Simulation summary

formula & space group & case & method & result \\
\hline
Ba3Cr2O8 & R-3m & +2.25% biaxial strain in the (10-10) plane, other dimensions held & SevenNet-0 (machine-learned potential) & energy relative to the unstrained cell 5.725 meV/atom; mean in-plane stress, positive in tension 2.276 GPa \\
Ni$_{2}$Cu & P-3m1, #164 & +0.75% biaxial strain in the (0001) plane & EAM (force field) & energy relative to the unstrained cell 1.329 meV/atom; mean in-plane stress, positive in tension 2.455 GPa \\
W$_{2}$Mo$_{2}$SeTe$_{7}$ & Cm, #8 & +2% biaxial strain in the (100) plane, other dimensions held & r2SCAN+rVV10 & energy relative to the unstrained cell 9.905 meV/atom; mean in-plane stress, positive in tension 3.132 GPa \\
RhTeCl & C2/m, #12 & +3.6% shear strain between [001] and [010] & SevenNet-l3i5+D3(BJ) (machine-learned potential) & energy relative to the unstrained cell 2.699 meV/atom; shear stress 1.065 GPa \\
Sb$_{2}$Se$_{2}$Te & R3m, #160 & +2.4% shear strain between [11-20] and [0001] & PBEsol+D3(BJ) & energy relative to the unstrained cell 2.441 meV/atom; shear stress 1.176 GPa \\
Cr3Si-type Mo$_{3}$Al & - & +2.25% biaxial strain in the (111) plane, other dimensions held & DFT-r2SCAN & energy relative to the unstrained cell 24.00 meV/atom; mean in-plane stress, positive in tension 10.99 GPa \\
SiSn & Cm & -1.5% biaxial strain in the (001) plane, other dimensions held & DFT-PBEsol & energy relative to the unstrained cell 5.773 meV/atom; mean in-plane stress, positive in tension -2.179 GPa \\
3R-AgInO$_{2}$ & - & +1.2% shear strain between [11-20] and [0001] & DFT-PBEsol & energy relative to the unstrained cell 0.057 meV/atom; shear stress 0.134 GPa \\
La2Au4Zn2AlGa & C222 & +3.6% shear strain between [100] and [010] & HSEsol & energy relative to the unstrained cell 2.777 meV/atom; shear stress 1.201 GPa \\
InGaAl8As4P6 & Pm & +0.75% biaxial strain in the (001) plane & PET-OMAD-S (machine-learned potential) & energy relative to the unstrained cell 1.242 meV/atom; mean in-plane stress, positive in tension 1.183 GPa \\
Ca$_{2}$MgNi$_{4}$Al$_{3}$ & P-4m2, #115 & -0.8% uniaxial strain along [001] & DFT-PBEsol & energy relative to the unstrained cell 0.136 meV/atom; uniaxial stress, positive in tension -0.466 GPa \\
rhombohedral LaCuO$_{3}$ & - & -0.5% biaxial strain in the (0001) plane & SevenNet-0 (machine-learned potential) & energy relative to the unstrained cell 0.420 meV/atom; mean in-plane stress, positive in tension -1.151 GPa \\